When Ca2Ir2Sb (C2/c) is calculated with DFT (r2SCAN) (remark: metallic, and in good metals electrons carry most of the heat), the Pugh's ratio B/G is 2.24, the longitudinal wave speed cL is 4.05 km s⁻¹, the transverse sound velocity is 2.14 km s⁻¹, the mean sound velocity vm is 2.39 km s⁻¹, the Debye characteristic temperature is 254 K and the minimum lattice thermal conductivity is 0.59 W/(m·K). We ran DFT (r2SCAN) on orthorhombic IrPSe (Pca2_1) and found that its Pugh's ratio B/G is 1.50, its longitudinal wave speed cL is 5.84 km s⁻¹, its transverse sound velocity is 3.47 km s⁻¹, its mean sound velocity vm is 3.85 km s⁻¹, its Debye characteristic temperature is 449 K and its minimum lattice thermal conductivity is 1.1 W/(m·K).